Formula & Space group & System & Theory & Remark & Result \\
\hline
Mo3 S3 Se7 W2 & Cm & Cl-on-S substitution (site 3 of 3), 1 in 6 & r2SCAN+D3(BJ)-ATM & doubtful: the moment doesn't fit the electron count, so bands are partly filled on this k-mesh & total magnetic moment per cell 0.799 μ_B; largest on-site spin moment 0.457 μ_B \\
In & - & (001) film, about 13 Å thick, with Ag for the outermost In & LDA & doubtful & work function 4.55 eV \\
Co1 Fe2 Mn1 Ni2 & P2/m & - & PBE & - & volume per atom 11.7 Å3/atom \\
O3-NaTiO₂(112̄0) surface & R3̄m & 7.5 Å film & PBE & - & nearest-neighbor distance averaged over all atoms 2.056 Å; film thickness t from the outermost nuclear positions 6.544 Å; shortest nearest-neighbor distance 1.906 Å \\
S3 Se1 Zn4 & Amm2 & - & PBE+D3 & doubtful: it includes the strain energy of another functional's geometry & formation energy from the elements -0.83 eV/atom \\
hcp Al & P63/mmc & (11-20) surface, 21.5 Å film & PBE & - & nearest-neighbor distance averaged over all atoms 2.804 Å; film thickness t from the outermost nuclear positions 19.74 Å; shortest nearest-neighbor distance 2.750 Å \\
Ba1 Mn2 P2(1 0 1) surface & I4/mmm & 7.2 Å film & PBE & - & work function 3.95 eV \\
MgSiO3 & C2/m & Ag substituting for Mg, 1 in 6 & PBEsol+U & - & total magnetic moment per cell 0.996 μ_B; largest on-site spin moment 0.384 μ_B \\
C4 Nb1 Ta3 & P4/mmm & - & PET-MAD-S 1.6 (machine-learned potential) & - & B_0 246 GPa \\
Ag2 Bi2 S3 Se1 & R3̄m & - & r2SCAN+D4 & - & formation energy from the elements -0.36 eV/atom \\
Au2 Ge2 Te5(112̄0) surface & P3̄m1 & 4.2 Å film & PBE & - & work function 4.45 eV \\
TiB & Pnma & (001) surface, 4.5 Å film & PBE & - & density of electronic states g(E) within roughly 0.2 eV on either side of the Fermi level 0.992 states/eV per atom \\